DFT results

DFT (PBEsol) run on ZrHfSr₂O₆ in I4/m, no. 87 finished: unit-cell parameter a = 5.726 Å, unit-cell edge length c = 8.291 Å, density ρ = 6.609 g/cc, nearest-neighbor distance averaged over all atoms = 2.173 Å